{"compound": "Zr3Nb3Pt2", "space_group": "R32", "method": "hybrid DFT (HSE06)", "remark": "doubtful: it includes the strain energy of another functional's geometry", "formation energy referenced to the Pm-3n phases of Nb3Pt and Zr3Pt [meV per atom]": -4.570}